DFT results

According to PBE0-D3(BJ), the gas-phase reaction Si(OMe)3(O2CH) → SiH(OMe)3 + CO2 has a magnitude of the imaginary vibrational frequency at the first-order saddle point of 466 cm^-1, a breaking C-H bond length in the transition state of 1.430 angstrom, a breaking Si-O bond length in the transition state of 2.101 angstrom and a d$_{TS}$(Si-H), forming bond of 1.636 angstrom.

At the r2SCAN + T-matrix and Boltzmann transport level, S on O's site in α-Al2O3 in R-3c (neutral, averaged over directions) (remark: this method missed its lab check) shows a phonon thermal conductivity at 300 K and a defect density of 1 × 10¹⁷ cm⁻³ of 39.5 W/m-K, a lattice thermal conductivity at 300 K for a defect concentration of 1 × 10¹⁸ cm⁻³ of 39.4 W/m-K, a phononic thermal conductivity at 300 K with 1 × 10¹⁹ defects per cubic centimetre of 38.7 W/m-K, a lattice thermal conductivity at 300 K for a defect concentration of 1 × 10²⁰ cm⁻³ of 33.6 W/m-K and a κ$_{ph}$ (T = 300 K, n$_{def}$ = 1 × 10²¹ cm⁻³) of 20.9 W/m-K.

At the r2SCAN ΔSCF on r2SCAN+rVV10 geometries level, a C atom (in C8H12Ir; bonded to H, 2 C and Ir; one of 4 alike) of the adsorbed product of the step O-H* + Ir(EtCp)(cod) → O-Ir(cod)* + EtCpH (cod = 1,5-cyclooctadiene) on (101) face of alpha-cristobalite SiO$_2$ carrying 4.9 hydroxyls per square nanometre as single silanols (surface coverage 0.61 nm⁻²) (remark: not checked against measurements; the product may have lower forms) shows a core-level C 1s binding-energy shift (relative to C bonded to H, 2 C and Ir in gaseous Ir(EtCp)(cod), 1.43, 1.44 and 2.23 Å from its heavy neighbours) of -0.03 eV, an initial-state part of the C 1s shift (relative to C bonded to H, 2 C and Ir in gaseous Ir(EtCp)(cod), 1.43, 1.44 and 2.23 Å from its heavy neighbours) of 0.29 eV and a final-state (screening) part of the C 1s shift (relative to C bonded to H, 2 C and Ir in gaseous Ir(EtCp)(cod), 1.43, 1.44 and 2.23 Å from its heavy neighbours) of -0.32 eV.

According to PW6B95-D3(BJ)//ωB97X-D3(BJ), the gas-phase reaction WCl5 + Si(OH)(OSiH3)3 → W(OSi(OSiH3)3)Cl4 + HCl (second reactant: a molecular model of a lone silanol; surface modeled: silica) (remark: not checked against measurements; strong spin-orbit coupling is left out) has a 298 K activation enthalpy for the doublet channel measured from the separated-reactant asymptote of -23.5 kJ mol⁻¹.

At the rev-vdW-DF2 level, Al(C2H5)2 adsorbed on Al/Co-terminated CoAl(110) shows a nearest surface Co distance from adsorbate Al of 2.31 angstrom, a shortest bond from adsorbate Al to surface Al of 2.80 angstrom, a nearest surface Co distance from adsorbate C of 2.19 angstrom, a longest Al–C bond in the adsorbed species of 2.22 angstrom and a d$_{max}$(C-C) within the adsorbate of 1.54 angstrom.

At the optB88-vdW//rev-vdW-DF2 level, the elementary step CH$_3$CCH* + * → CH$_3$CC* + H* on Mo(111) (remark: the same calculation in rev-vdW-DF2 missed its lab check) shows an energy barrier for the surface reaction from the adsorbed initial state of 0.58 eV and an E$_{TS}$ − E(gas-phase reactant) of -2.38 eV.

According to GGA-PBEsol, a 3-atom Sb cluster on bare monoclinic HfO2(-111) (lowest form found, unreacted with the surface) (remark: the same calculation in r2SCAN+rVV10 missed its lab check) has a −E$_{form}$ per atom of the adsorbed cluster, relative to isolated adatoms (positive = stable) of 1.33 eV, a detachment energy of one atom to an isolated adatom of 1.90 eV and a mean adsorption energy per atom relative to free atoms (positive = exothermic) of 2.60 eV.

According to r2SCAN+rVV10//rev-vdW-DF2, the reaction Ir(CH2CHCH2)3* + H* → Ir(CH2CHCH2)2* + CH3CHCH2* on Al/Ir-terminated IrAl(110) (remark: the same calculation in rev-vdW-DF2 missed its lab check; only an estimate, as no saddle converged) has an E$_{act}$ vs. separately adsorbed reactants of 0.90 eV.

At the optB88-vdW//rev-vdW-DF2 level, the reaction 2 NH* → NH2* + N* on N/Ti-terminated TiN(100) (remark: not checked against measurements) shows a reaction energy with each species adsorbed separately of 0.47 eV.

According to HSE, the (N$_{O}$ + N$_{O}$) complex in IGZO in P2/m, No. 10 (cation-ordered structure, lowest-energy configuration for each charge state) (remark: the supercell may bias an open shell's anisotropy; not checked against measurements) has a P$_{min}$ (q = +1, E$_F$ at VBM), lowest principal value of the elastic dipole tensor P$_{ij}$ (P > 0 for expansion) of -5.7 eV, an elastic dipole P$_{mid}$ (intermediate eigenvalue, positive for outward expansion of the crystal), charge +1, E$_F$ = VBM of -1.0 eV and an elastic dipole tensor, max. principal value (q = +1, E$_F$ at VBM, > 0 for expansion) of 16.9 eV.

According to LDA, lanthanum and tungsten co-doped tetragonal-phase ZrO$_2$ (P42/nmc), at 6.25% and 3.12% of cation sites, respectively (relaxed lattice parameters and positions (zero stress), one Zr$_{29}$La$_2$WO$_{64}$ SQS, no configurational averaging) (remark: the same calculation in r2SCAN+rVV10 missed its lab check) has an average low-frequency dielectric constant at constant strain of 38.8, a smallest principal static relative permittivity, strain-clamped of 23.8, an intermediate principal static κ at fixed strain of 45.4 and a maximum principal static dielectric constant, strain-clamped of 47.1.

According to r2SCAN-D4/SMD//B3LYP-D4, neutral Si–N hydrolysis of Si(OH)$_3$-NH$_2$ (Si3N4 cluster model) in water (6 additional explicit water molecules, pure water, associative mechanism) (remark: this method missed its lab check; ωB97M-V's Si-N barriers are far below those from measured etch rates) has a maximum Gibbs energy rise from the reactants or any minimum to a later transition state at 25 °C of 32.0 kJ mol⁻¹ and a log10 of the per-bond transition state theory rate in s⁻¹ at 25 °C in pure H2O of 7.2.

At the HSE06 on r2SCAN geometries level, a Ga atom (bonded to 5 O; 3.24 Å from the defect) at an O vacancy holding one H (charge -1; as H on metal; the missing O was bonded to 4 Ga; nearest metals Ga at 1.2 Å, Ga at 1.5 Å, Ga at 3.2 Å, Ga at 3.4 Å and Ga at 3.4 Å) in amorphous-phase Ga$_2$O$_3$ (remark: such values missed their lab check; a learned potential made the glass; metals trap two of the electrons, and in HSE06 such forms are almost never as stable as charge +1) shows a ⁷¹Ga QCC (C_Q) of 19.3 MHz.

At the HSE level, an O vacancy in a stack of amorphous HfO2 and amorphous SiO2 between TiN(001) electrodes with 1.7 more O per nm² (4.1 Å from the electrode's outer plane at interface 2 (with the amorphous SiO2), in the amorphous SiO2, at a site bonded to 2 Si, 8.6×10¹³ per cm²) (remark: one site in one model; not checked against measurements) shows a defect formation energy, E$_F$ set by the metal electrode, μ from the total energy of the O$_2$ molecule of 5.64 eV, an energy cost of moving oxygen from this site to an interstitial site deep in the electrode (negative when favourable) of 7.27 eV, a scavenging energy for moving this site's O into an existing N vacancy in the electrode (negative = favourable) of 1.66 eV and a segregation energy of this site's O to the nearer interface (negative = segregation favored) of 3.24 eV.

According to TASK, oxygen interstitial near the heterointerface of an amorphous Al$_2$O$_3$ film on amorphous InGa$_3$Zn$_2$O$_8$ (0.9 Å into the amorphous InGa3Zn2O8 from interface 2, bonded to 1 Al + 1 Ga + 1 O at charge +2, bonded to 1 Ga + 1 In + 1 Zn at charge -2) (remark: one site in one model; the same calculation in HSE06 missed its lab check) has an effective correlation energy U for defect charge q = +1 of 0.46 eV.

According to r²SCAN, a (10$\bar{1}$0)-oriented surface of tantalum nitride in P$\bar{6}$m2, No. 187 (isostructural with WC, relaxed (1×1) slab 17.8 Å thick, cleaved at a 1.70 Å layer spacing to give one N face and one Ta face, for the N atom nearest the vacuum on the N face) has an atomic displacement along the outward surface normal from the bulk-truncated position of -0.19 angstrom, an in-plane shift Δr$_∥$ from the bulk lattice site of 0.00 angstrom, a Bader charge of -1.57 e and a shortest nitrogen-tantalum distance of 2.143 angstrom.

At the r2SCAN+rVV10 level, As(OEt)3 adsorbed on bare Cu(111) (adsorbed without dissociation, 0.67/nm²) (remark: at best metastable, as a reacted form is lower in r2SCAN+rVV10) shows a minimum As-Cu distance between adsorbate As and surface Cu of 2.32 angstrom, a minimum O-Cu distance between adsorbate O and surface Cu of 2.20 angstrom, a maximum change in As–O bond length upon adsorption of 0.030 angstrom and a maximum change in C–O bond length upon adsorption of 0.014 angstrom.

According to transition-state theory on rev-vdW-DF2//r2SCAN+rVV10, the reaction Mo(CO)6 → Mo(CO)5* + CO on Si(100)-(2×1), with one OH and one H on each dimer, and every OH on the same side of the row (1.18 nm² cell, gas at 10 Pa) (remark: this method missed its lab check on sticking probabilities) has an Arrhenius parameter E$_a$ for the rate constant from the adsorbed state at 250 °C of 1.27 eV, a log k (base 10, k in s⁻¹) for the surface reaction from the adsorbed state at 250 °C of 0.6, a decadic logarithm of the reverse reaction rate constant, k in s⁻¹, at 250 °C of 8.8 and a base-10 logarithm of the reactive sticking coefficient, 250 °C of -13.6.

At the r2SCAN-D4//ωB97X-D3(BJ) level, the gas-phase dissociative electron attachment e⁻ + SeMe(SH) → SeMe + SH⁻ (remark: not checked against measurements) shows a thermodynamic threshold energy at 0 K of 0.17 eV.

At the r2SCAN-D4//ωB97X-D3(BJ) level, the gas-phase dissociative electron attachment e⁻ + Al(allyl)3 → Al(allyl)2 + allyl⁻ (remark: not checked against measurements) shows a thermodynamic threshold energy at 0 K of 1.98 eV.

According to PBEsol on r2SCAN geometries, vacancy-mediated Li diffusion in tantalum carbide in Fm$\bar{3}$m, No. 225 (Ta sublattice, paired with V_Ta, rich limits at the elemental references or the onset of spontaneous vacancy formation, other compounds not considered) (remark: the same calculation in r2SCAN missed its lab check; the lowest pair isn't fully relaxed; may not be converged with the cell's size; diffusion in real samples may be far faster) has an activation energy of diffusion with equilibrium vacancies, Ta-rich of 8.33 eV and an activation energy of diffusion with equilibrium vacancies, C-rich of 7.91 eV.

According to rev-vdW-DF2, ring-C6 adsorbed on Si-terminated NbSi2(10-12) (ring-C6: a ring of bare carbon atoms) (remark: the surface itself rearranges) has a nearest surface Nb distance from adsorbate C of 2.25 angstrom, a nearest surface Si distance from adsorbate C of 1.86 angstrom and a d$_{max}$(C-C) within the adsorbate of 1.47 angstrom.

According to GGA-PBEsol, the [11$\bar{2}$]-oriented open step edge on the (111) face of rhodium in Fm$\bar{3}$m, No. 225 (stepped (243) face without reconstruction, monolayer steps, 8.0 Å terrace width, 8-coordinate Rh atom counting bonds up to 3.20 Å) has an atomic shift from the bulk-truncated position perpendicular to the vicinal plane (positive toward the vacuum) of -0.10 angstrom, an average bond length change relative to bulk of -1.4 % and an occupied d-band center relative to the Fermi level of -2.50 eV.

According to PBEsol + Boltzmann transport, δ-tungsten carbide (remark: the same calculation in r2SCAN missed its lab check) has an electron mean free path λ along a at 295 K, from the ρλ product and the phonon-limited resistivity of 21.9 nm, a c-axis electron mean free path at 295 K, ρλ/ρ$_{ph}$ of 25.4 nm, a current-weighted electron mean free path along the a axis at 295 K of 24.7 nm and a current-weighted average electronic mean free path in the c direction at 295 K of 27.8 nm.

According to r2SCAN ΔSCF on r2SCAN+rVV10 geometries, a Cl atom (in Cl2H2NZr; bonded to Zr; accepting an H bond from N; Cl-Zr 2.52 Å) of the adsorbed product of the step N-ZrCl3* + NH3 → N-ZrCl2(NH2)* + HCl (earlier: ZrCl4 binds at N-H and loses Cl as HCl) on β-Si$_3$N$_4$(0001) surface with 6.0 NH$_2$ and 6.0 NH groups per nm² (surface coverage 0.67 nm⁻²) (remark: not checked against measurements; the product may have lower forms) has a Cl 2p3/2 binding energy minus that of Cl bonded to Zr in gaseous ZrCl$_4$ of -4.09 eV, a ΔBE_initial(Cl 2p3/2) vs. Cl bonded to Zr in ZrCl$_4$(g) of -3.07 eV and a final-state effect on the Cl 2p3/2 core-electron binding energy shift from Cl bonded to Zr in gaseous ZrCl$_4$ of -1.02 eV.

At the rev-vdW-DF2 level, SiI3CH2CHCH2 adsorbed on Si-terminated CoSi2(111) shows an adsorption zero-point energy difference, adsorbed minus free state of 0.01 eV, a Bader net charge Q$_{ads}$ of -0.64 e, a ΔΦ$_{ads}$ at an area of 1.12 nm² per adsorbate of -0.38 eV and a maximum harmonic vibrational wavenumber of the adsorbate of 3010 cm^-1.

At the HSE06 on r2SCAN geometries level, an O atom (bonded to 1 In and 2 Ga; 1.99 Å from the defect) at interstitial H (charge -1; as a hydroxyl; nearest metals Zn at 2.4 Å, Zn at 2.4 Å, Ga at 2.5 Å, Zn at 2.6 Å and Ga at 2.8 Å) in a-InGaZnO (In:Ga:Zn = 4:2:3) (remark: such values missed their lab check; a learned potential made the glass; it may ionize in a larger cell; metals trap two of the electrons, and in HSE06 such forms are almost never as stable as charge +1) shows a ¹⁷O QCC (C_Q) of 4.94 MHz.

According to ωB97X-D3(BJ), gaseous AlCl(NHMe)⁻ (singlet, anion of: chloro(methylamido)aluminium) has an internuclear separation R(Al–Cl) of 2.316 angstrom, an internuclear separation R(Al–N) of 1.842 angstrom and a Cl-Al-N bond angle of 94 deg.

At the LAK on r2SCAN geometries level, an O atom (bonded to 3 In; 3.71 Å from the defect) at interstitial H (charge -1; as a hydroxyl; nearest metals In at 2.4 Å, In at 2.6 Å, In at 2.6 Å, In at 2.9 Å and In at 3.0 Å) in amorphous In-Zn oxide (In:Zn = 5:1) (remark: such values missed their lab check; a learned potential made the glass; it may ionize in a larger cell; metals trap two of the electrons, and in HSE06 such forms are almost never as stable as charge +1; includes a lasting rearrangement of the glass) shows a ¹⁷O QCC (C_Q) of 5.08 MHz.

According to HSE06 on r2SCAN geometries, an O atom (bonded to 1 In and 2 Zn at 1.87 to 2.07 Å) in a-InGaZnO (In:Ga:Zn = 3:1:2) (pristine, quenched model 5) (remark: such values missed their lab check; a learned potential made the glass) has a ¹⁷O QCC (C_Q) of 5.03 MHz.

At the r2SCAN+rVV10 level, monolayer ZrSe2 on a polar monolayer of α-In2Se3-type Ga2Se3 (1×1 on 1×1 cells, the polar layer strained to fit, the polar layer's dipole towards ZrSe2, which lies on its fourfold side) (remark: not checked against measurements; rough, as the gap is nearly or fully closed) shows a valence band maximum of ZrSe$_2$ relative to that of the polar layer of -0.798 eV, a ZrSe$_2$ VBM with respect to the vacuum level below the polar layer of -7.200 eV, a CBM offset ΔE$_{CBM}$ of ZrSe$_2$ referenced to the polar layer of -1.480 eV and a ZrSe$_2$ CBM referenced to the vacuum level on the polar-layer side of -6.371 eV.

According to ωB97M-V/SMD//B3LYP-D4, the aqueous cleavage of the Ge-Ge bond of Ge(GeH3)(OH)2-GeH3 (a cluster model of germanium) by NH2O⁻ (3 further explicit waters, etchant at 1 mol/L, associative path) (remark: this method missed its lab check) has an E$_{el}$(reactant complex) − E$_{el}$(separated reactants) of -66.2 kJ mol⁻¹, an electronic energy of the first intermediate (adduct) relative to the separated reactants of -58.7 kJ mol⁻¹, a relative electronic energy of TS2 (Ge–Ge scission, separated reactants = 0) of -10.7 kJ mol⁻¹, an electronic energy of IM2 (bond cleaved, new group attached to the centre) with respect to the isolated reactants of -20.9 kJ mol⁻¹, an electronic energy of the third transition state (hydrogen transfer) with respect to the separated reactants of 23.3 kJ mol⁻¹ and an electronic energy of the post-reaction complex with respect to the separated reactants of -59.2 kJ mol⁻¹.